Calculations on a Bi atom occupying a Hf lattice site in HfSiO$_{4}$ [I4$_{1}$/amd] with DD-RSH-CAM (remark: spin-orbit coupling matters here, and is left out; a charge may not be stable; this method missed its lab check) yield a (0/1+) thermodynamic transition level above the valence band edge of 2.90 eV, a (0/1+) thermodynamic transition level below the conduction band edge of 5.96 eV, a (1-/0) thermodynamic transition level above the valence band edge of 3.00 eV and a (1-/0) thermodynamic transition level below the conduction band edge of 5.87 eV.

With r2SCAN+rVV10, we obtain for the reaction Si-CH3 + NH3 → Si-NH2 + CH4 of one molecule with one Si-CH3 bond in organosilicate glass (SiCOH) with one methyl group to three Si (modelled as Si30C10O55H30) (at one 1.83 Å bond picked for a low product, with the attacked Si bonded to 3 O and 1 C, and the leaving C to 3 H and 1 Si at angles of 109°, 112° and 113° to the bond, at the transition state) (remark: the glass is a bond-switching model) a Bader charge on the attacked Si atom of 3.17 e, a Bader charge of the leaving carbon of -0.49 e, an AIM charge on the nitrogen atom from the reactant molecule of -1.51 e and a Bader charge on the transferred H atom of 0.42 e.

Calculations on the 28 Ga atoms in amorphous indium gallium zinc oxide with an atomic ratio of In:Ga:Zn = 2:2:1 (defect-free, quenched sample 1) with DFT (r2SCAN) (remark: such values missed their lab check; a learned potential made the glass) yield a mean abs(C_Q) of Ga-71 over all sites of 16.7 MHz, an average magnitude of C_Q(⁷¹Ga) for the 21 Ga atoms bonded to 4 O of 16.5 MHz and an average magnitude of C_Q(⁷¹Ga) for the 7 Ga atoms bonded to 5 O of 17.5 MHz.

With HSE06 (relaxed in HSE06) + transition-state theory with r2SCAN prefactors, we obtain for interstitial H in amorphous In-Ga-Zn oxide (In:Ga:Zn = 1:3:2) (168-atom sample no. 5) (remark: a learned potential made the glass; the activation energy is too high, to judge by measurements) a common logarithm of the defect's diffusion coefficient in cm² s⁻¹, charge state +1, 100 °C of -20.6, a common logarithm of the defect's diffusion coefficient in cm² s⁻¹, charge state +1, 200 °C of -16.5, a common logarithm of the defect's diffusion coefficient in cm² s⁻¹, charge state +1, 300 °C of -13.8 and a common logarithm of the defect's diffusion coefficient in cm² s⁻¹, charge state +1, 400 °C of -12.0.

Calculations on polar orthorhombic (Pca21) HfO2 with La on 3.12% of the cation sites, Sc on 3.12% of the cation sites and compensating vacancies on 1.56% of the O sites (stress-free, one quasi-random Hf30LaScO63 cell, uniform polarization reversal with the polar and spacer layers swapping roles) with r2SCAN+rVV10 yield an average displacement of the anions with respect to the cations of 0.533 angstrom and a mean effective charge of an anion over its switching displacement of -1.94 e.

With HSE06 on r2SCAN geometries, we obtain for the intrinsic stacking fault on (111) in CdTe [F-43m] a planar fault energy of 9.2 mJ/m².

Calculations on the Li-Ag-Sn compound Li$_{2}$AgSn [F$\bar{4}$3m] with PBEsol + Boltzmann transport (remark: the same calculation in r2SCAN missed its lab check) yield an electron mean free path at 295 K, ρλ/ρ$_{ph}$ of 14.2 nm and a λ$_{e}$ (current-weighted, T = 295 K) of 14.9 nm.

With rev-vdW-DF2//r2SCAN+rVV10, we obtain for the reaction Hf* + 4 F* + 3 Sn(acac)2(g) → Hf vacancy + HfF(acac)3(g) + 3 SnF(acac)(g) at a top Hf atom (originally bonded to already come out onto the surface, 6.3 Å from its site, and has 6 F) on fluorinated monoclinic HfO2(-111), with 18.3 F per nm² (in a rebuilt form of the surface, 1.31 nm² cell) (remark: r2SCAN+rVV10 missed its lab check on which materials etch; the surface has many rebuilt forms, and lower ones may exist; the surface is metastable, as it has a lower form) a net reaction energy per atom removed of 1.47 eV.

With HSE06 on r2SCAN+rVV10 geometries, we obtain for the (11$\bar{2}$0)-oriented 180° domain wall in ZnSe with the wurtzite structure (the armchair inversion boundary) (remark: not checked against measurements; small changes of the gap are unreliable) a calculated E$_{gap}$ (of a single domain, on the supercell's k-mesh) of 2.38 eV, a calculated E$_{gap}$ (with the walls, on the supercell's k-mesh) of 2.42 eV, an E$_{VBM}$ − E$_{VBM}$(single domain) of -0.01 eV and a change in conduction band minimum from the single-domain value of 0.04 eV.

With B2GP-PLYP-D3(BJ)//ωB97X-D3(BJ), we obtain for the gas-phase ion-pair formation e⁻ + SiMe3(NHtBu) → SiMe3⁻ + NHtBu⁺ (rearranged) + e⁻ (remark: not checked against measurements) a reaction threshold energy from thermochemistry at 0 K of 8.48 eV.

With DFT (r2SCAN), we obtain for a Ga atom (bonded to 4 O at 1.83 to 1.91 Å) in amorphous InGaZnO4 (defect-free, quenched sample 2) (remark: such values missed their lab check; a learned potential made the glass) a C_Q(⁷¹Ga) of 16.6 MHz and an EFG asymmetry parameter η of 0.47.

Calculations on N at the bcc Mo Σ9 (114)[1$\bar{1}$0] symmetric tilt GB (one solute atom per 0.84 nm²) with DFT (r2SCAN) (remark: not checked against measurements) yield a surface segregation energy from an interstitial site in bulk Mo, solute at its most stable site on either fracture surface (negative if bound) of -2.93 eV.